amorphous SiO$_2$ surface bearing 4.1 OH per square nanometer, etch step (*O)2Si(OH)2 + H2O(g) → (*O)Si(OH)3 + *OH (H2O breaking the Si-O back bond; once the site has reacted with 1 H2O), initial d(Si-O) = 1.61, 1.63, 1.63, 1.63 Å at the reacting Si, 1.63 Å bond broken, cell area 1.45 nm² by HSE06-D3(BJ)//r²SCAN+rVV10 (remark: one patch of a glass that a learned potential made; one site of one small amorphous model; the surface is metastable, as it has a lower form) → calculated gap between the highest occupied and lowest unoccupied levels of the thin slab before reaction, including surface states 7.39 eV, highest occupied orbital energy of the initial slab on the absolute vacuum scale -9.02 eV, LUMO level of the slab before the etch step (E$_{vac}$ = 0) -1.63 eV, calculated E$_{gap}$ (thin slab, incl. surface states, products adsorbed) 7.46 eV
H-covered AlN(0001)-2×2 with N adatoms, neutral In atom on Al's site, 1.00 nm² supercell by HSE06-D3(BJ)//r²SCAN+rVV10 (remark: its k-points omit Γ, so the gap may be too wide) → calculated gap of the thin slab with its surface states (with In in the third atomic layer) 4.86 eV, highest occupied level of the slab (with In in the third atomic layer, relative to vacuum) -6.84 eV, lowest unoccupied level of the slab (with In in the third atomic layer, relative to vacuum) -1.98 eV, calculated gap of the thin slab with its surface states (with In in the fifth atomic layer) 5.04 eV, highest occupied level of the slab (with In in the fifth atomic layer, relative to vacuum) -6.87 eV, lowest unoccupied level of the slab (with In in the fifth atomic layer, relative to vacuum) -1.83 eV
unpassivated β-Si$_3$N$_4$ (0001) surface, etch step *Si + *NH2 + HF(g) → *Si-F + NH3(g) (HF turning NH2 into NH3; once the site has reacted with 2 HF), 1.50 nm² surface cell by HSE06-D3(BJ)//r²SCAN+rVV10 (remark: the surface is metastable, as it has a lower form) → calculated gap between the highest occupied and lowest unoccupied levels of the thin slab before reaction, including surface states 3.45 eV, highest occupied orbital energy of the initial slab on the absolute vacuum scale -6.68 eV, LUMO level of the slab before the etch step (E$_{vac}$ = 0) -3.22 eV
(110)-oriented silicon in which every top surface atom carries one H atom, etch step (*Si)(*SiH)2Si(OH) + H2O(g) → (*SiH)2Si(OH)2 + *SiH (H2O breaking the Si-Si back bond), 1.25 nm² surface cell by HSE06-D3(BJ)//r²SCAN+rVV10 (remark: its k-points omit Γ, so the gap may be too wide) → calculated gap between the highest occupied and lowest unoccupied levels of the thin slab before reaction, including surface states 2.51 eV, highest occupied orbital energy of the initial slab on the absolute vacuum scale -5.63 eV, LUMO level of the slab before the etch step (E$_{vac}$ = 0) -3.12 eV, calculated E$_g$ of the thin slab at the TS, surface states included 2.37 eV, calculated E$_{gap}$ (thin slab, incl. surface states, products adsorbed) 2.54 eV
(100) surface of Si$_{0.5}$Ge$_{0.5}$ in the 2×1 reconstruction with one H at each end of every dimer, etch step (*Ge)(*GeH)(*Si)SiF + HF(g) → (*GeH)(*Si)SiF2 + *GeH (HF breaking the Si-Ge back bond), attack on the 2.39 Å bond of Si, initial distances to F, Si, Ge and Ge of 1.61, 2.36, 2.39 and 2.46 Å respectively, 1.22 nm² slab cell by r²SCAN+rVV10 (remark: its k-points omit Γ, so the gap may be too wide; one random arrangement of the alloy) → calculated gap between the highest occupied and lowest unoccupied levels of the thin slab before reaction, including surface states 1.62 eV, calculated E$_g$ of the thin slab at the TS, surface states included 1.66 eV, calculated E$_{gap}$ (thin slab, incl. surface states, products adsorbed) 1.77 eV
AlN(10-10) (clean surface), etch step HF(g) → F (on 1 Al) + H (on 1 N) (HF splitting its H-F bond, starting over Al and N), 0.93 nm² surface cell by r²SCAN+rVV10 → calculated gap between the highest occupied and lowest unoccupied levels of the thin slab before reaction, including surface states 3.12 eV, calculated E$_{gap}$ (thin slab, incl. surface states, products adsorbed) 3.05 eV
GaN(10-10), with one OH on each top Ga and one H on each top N, etch step *Ga + *OH + HI(g) → *Ga-I + H2O(g) (HI turning OH into H2O), 0.99 nm² cell by HSE06-D3(BJ)//r²SCAN+rVV10 → calculated gap between the highest occupied and lowest unoccupied levels of the thin slab before reaction, including surface states 3.84 eV, highest occupied orbital energy of the initial slab on the absolute vacuum scale -7.14 eV, LUMO level of the slab before the etch step (E$_{vac}$ = 0) -3.30 eV, calculated gap between the highest occupied and lowest unoccupied levels of the thin slab, surface states included, after the step and loss of any gaseous product 3.85 eV, highest occupied eigenvalue of the reacted slab, referenced to the vacuum level, with no gas-phase products present -7.37 eV, E$_{LUMO}$ of the reacted slab (E$_{vac}$ = 0, any gas product removed) -3.53 eV
hydroxylated monoclinic HfO2(-111), with 2.3 terminal OH and 2.3 bridging OH per nm², reaction O-H* + AlMe2(OiPr) → O-AlMe(OiPr)* + CH4 (first ligand exchange), 1.31 nm² supercell by HSE06-D3(BJ)//r²SCAN+rVV10 → calculated gap between the highest occupied and lowest unoccupied levels of the unreacted thin slab (surface states included) 5.93 eV, top of the slab's occupied states referenced to vacuum before the step -7.75 eV, vacuum-aligned lowest empty level of the slab before the surface reaction -1.82 eV, calculated thin-slab E$_g$ at the TS including surface states 4.89 eV, calculated electronic gap of the thin slab model with its surface states following the reaction and release of any volatile product 5.80 eV, E$_{HOMO}$ (slab, vs. vacuum, after reaction, any gas product removed) -7.37 eV